First-principles data

crystal  space group  system  method  remark  result
AgRuF6  P-31c  -  HSE06  -  largest on-site spin moment 1.895 Bohr magnetons
Mn3Na2Cl8  R-3m  120° magnetic order  r2SCAN  -  largest on-site spin moment 4.454 Bohr magnetons; energy difference ΔE with respect to the FM-initialised solution -1.109 meV per Mn atom
CoSr2B2O6  C2/m  (001) biaxial strain, ε = +3%  BEEF-vdW  -  largest on-site spin moment 2.600 Bohr magnetons
FeInF6  R-3m  -  HISS  not the ground state  largest on-site spin moment 4.290 Bohr magnetons